1. Cu in place of one W atom in the top plane of the W(100) surface: rev-vdW-DF2 (remark: a whole plane shifted sideways, so it may depend on the slab's size) signed vertical distance of Cu above the clean slab's top atoms -0.07 Å, off-center displacement of Cu 0.26 Å, r(Cu–nearest W) 2.65 Å, q_Bader(Cu) -0.25 e, Δr_max (host atoms) 0.27 Å